Calculated properties

1. LaMoN3 [R3c], (11-20) surface, ending in half a plane of N over half a plane of N and N: r2SCAN meta-GGA surface energy 1.2 J/m²